Computed values

## amorphous InGaZnO4, Zn atom (neighbours O at 1.99, 2.01 and 2.01 Å; nearest metal Zn at 2.65 Å; 1.86 Å from the defect) with the most spin in its sphere at an O vacancy (charge +1; the missing O was bonded to 1 Ga and 3 Zn; nearest metals Zn at 1.8 Å, Zn at 1.9 Å, Zn at 2.6 Å, Ga at 3.0 Å and In at 3.4 Å)
LAK on r2SCAN geometries results
remark: not checked against measurements; a learned potential made the glass; the isotropic part lacks core polarization; this form is never the stable one in HSE06
isotropic ⁶⁷Zn hyperfine coupling constant: 373 MHz
⁶⁷Zn hyperfine coupling Axx (smallest-magnitude principal value): 362 MHz
⁶⁷Zn hyperfine principal value (intermediate in magnitude): 363 MHz
largest-magnitude principal value of the ⁶⁷Zn hyperfine tensor: 394 MHz

## amorphous SiO2 with 4.1 OH/nm², reaction [C4H12NSi]* + Mo(cht)(CO)3 → [C4H12NSi]Mo(cht)(CO)2* + CO (Mo(cht)(CO)3 = tricarbonyl(cycloheptatriene)molybdenum) at a full inhibitor layer of bis(dimethylamino)dimethylsilane (bound by SiMe2(NMe2)2 + H* → SiC4H12N* + C2H7N; 2.1 per nm²), 1.45 nm² supercell, gas pressure 10 Pa
transition-state theory on r2SCAN+rVV10 results
remark: not checked against measurements; from a constrained structure, not a true saddle; one patch of a glass that a learned potential made; the reference layer relaxed to a lower form; the slab has a lower form; with estimated vibrations
common logarithm of the net per-site reaction rate in s⁻¹ at 150 °C, competition from other reactions ignored: -10.3
common logarithm of the net per-site reaction rate in s⁻¹ at 250 °C, competition from other reactions ignored: -8.6
common logarithm of the net per-site reaction rate in s⁻¹ at 350 °C, competition from other reactions ignored: -7.4

## atomic H on C2H5-precovered Ru(0001) (3.9 C2H5/nm²), periodic surface cell of 1.02 square nanometres
RPBE//rev-vdW-DF2 results
remark: the same calculation in rev-vdW-DF2 missed its lab check on clean surfaces
E_f [reference species: H2(g)]: -0.41 eV
change in adsorbate binding energy from the clean surface (positive = weakened, negative = strengthened): 0.06 eV

## bare monoclinic HfO2(-111), surface Hf atom (bonded to 6 O, and to F of the adsorbate; 1.4 Å below the adsorbate-free surface's top heavy atom; one of 2 alike) beside reacted WF6 (split into F5W (on Hf and O) and F (on Hf)), coverage 0.76 per nm²
HSE06 ΔSCF on r2SCAN+rVV10 geometries results
remark: its lab check passed, but had no case like this; its calibration, in a metal, may not carry over; other products may be lower; less sure for a transition metal in a compound
Hf 4f7/2 binding energy (referenced to the vacuum level of the adsorbate-free surface, calibrated to one measured line): 21.70 eV

## clean Si(001)-(2×1), reaction SbH3(g) → SbH2* + H* (dissociative adsorption) at the two atoms of one dimer (bare Si and bare Si), 2.36 nm² simulation cell
transition-state theory on r2SCAN+rVV10 results
remark: this method missed its lab check on barriers; a lower path may exist
log10 r (r in s⁻¹ per free site), from the gas phase at 1 Torr and 800 °C: 4.3
log10 r (r in s⁻¹ per free site), from the gas phase at 1 Torr and 1000 °C: 4.1
log10(k/s⁻¹) from the adsorbed state at 400 °C: 9.1
log10(k/s⁻¹) from the adsorbed state at 600 °C: 9.9
log10(k/s⁻¹) from the adsorbed state at 800 °C: 10.4
log10(k/s⁻¹) from the adsorbed state at 1000 °C: 10.8